Simulation summary

## Ge(100)-(2×1), with one H on each dimer atom, after adsorbing 12.5 O per nm², reaction H2O(g) → O(surface) + H2(g), 1.28 nm² cell
HSE06//r²SCAN+rVV10 results
remark: r2SCAN+rVV10 missed its lab check on metals; a rebuilt layer, which a real surface needn't reach
mean reaction energy (from zero up to this coverage): 0.00 eV